According to r²SCAN, a 4H-SiC channel with an amorphous Al0.9Ti0.1O1.55 dielectric (remark: a learned potential made the glass) has a density of the dielectric of 2.996 g/cm3 and a high-frequency dielectric constant of the insulator of 2.856.